Simulation summary

Q: What does rev-vdW-DF2 give for atomic I adsorbed on Si-terminated C54-TiSi2(111) precovered with 4.4 CH3CH(CH3)O per nm² (1.36 nm² cell) (remark: the surface itself rearranges; the layer rearranges into a higher form than its reference, and a lower one may exist; the layer has a lower arrangement that the search missed; the search may have missed a lower arrangement of the layer)?
A: The nearest surface Si distance from adsorbate I is 2.79 Å and the nearest surface Ti distance from adsorbate I is 3.11 Å.